DFT results

| crystal | space group | case | functional | plasma frequency ωp of the free electrons [eV] | experiment |
|---|---|---|---|---|---|
| NbCo₂B | P2₁/c, No. 14 | - | r²SCAN, from the optical spectrum | 1.27 | - |
| half-Heusler NiZnSb | - | - | r²SCAN, from the optical spectrum | 6.77 | - |
| NbIr2 | I41/amd | - | r²SCAN, from the optical spectrum | 3.61 | - |
| Co₃Sn₄ | C2/m, No. 12 | - | r²SCAN, from the optical spectrum | 2.88 | - |
| Hf₃AlN | Cmcm, No. 63 | - | r²SCAN+rVV10, from the optical spectrum | 3.98 | - |
| Sc₁₁Ni₄Al₉ | Cmmm, No. 65 | - | r²SCAN, from the optical spectrum | 2.74 | - |
| fluorite-type cobalt disilicide | - | wavelength: 633, thickness: 10 | PBEsol, from the optical spectrum | 6.46 | plasma energy = 5.8 eV (optical) |
| BaNb₇O₉ | P4/mmm, No. 123 | - | r²SCAN, from the optical spectrum | 2.96 | - |
| TmCoGe₂ | Cmcm, No. 63 | - | r²SCAN, from the optical spectrum | 4.79 | - |
| Pr₃InO | Pm3̄m, No. 221 | - | r²SCAN+rVV10, from the optical spectrum | 4.03 | - |
| TaSe5 | Cmcm | - | r²SCAN+D4, from the optical spectrum | 3.51 | - |
| Mn₃SnC | Pm3̄m, No. 221 | - | r²SCAN, from the optical spectrum | 2.54 | - |
| Fe₁₃Co₃ | P4/mmm, No. 123 | - | r²SCAN, from the optical spectrum | 5.93 | - |
| Co₆H | P3̄1m, No. 162 | wavelength: 633, thickness: 10 | r²SCAN, from the optical spectrum | 5.20 | - |
| BaNi₂Cu₃ | Cmcm, No. 63 | - | r²SCAN, from the optical spectrum | 2.73 | - |
| T2-V₅SiB₂ | - | wavelength: 350, thickness: 10 | PBEsol, from the optical spectrum | 2.91 | - |
| TaW₄ | R3̄m, No. 166 | - | r²SCAN, from the optical spectrum | 6.72 | - |
| Zr₅Ge₃ | P6₃/mcm, No. 193 | - | r²SCAN, from the optical spectrum | 2.80 | - |
| HfMoSi | Pnma, No. 62 | - | r²SCAN, from the optical spectrum | 3.13 | - |
| Co2HfAl | Fm-3m | - | r²SCAN, from the optical spectrum | 4.00 | - |
| InSnSb | P3m1 | - | r²SCAN+rVV10, from the optical spectrum | 6.30 | - |
| MgTa₃Fe₈ | P3m1, No. 156 | - | r²SCAN, from the optical spectrum | 2.72 | - |
| Sc₆Sn₂O | P3̄m1, No. 164 | - | r²SCAN, from the optical spectrum | 2.34 | - |
| DyNiAl | P-62m | - | r²SCAN, from the optical spectrum | 3.83 | - |